Simulation summary

Q: What does r2SCAN+rVV10 shifted to the HSE06 gap give for zinc aluminum telluride (ZnAl2Te4) in I-4, no. 82?
A: The real part of the refractive index at 589 nm with the electric field perpendicular to c is 2.96 and the refractive index n_c at 589 nm is 2.98.

Q: What does r2SCAN+U shifted to the HSE06 gap give for Na2VO(P2O7) in P4bm?
A: The real part of the refractive index at 589 nm with the electric field perpendicular to c is 1.60 and the refractive index n_c at 589 nm is 1.71.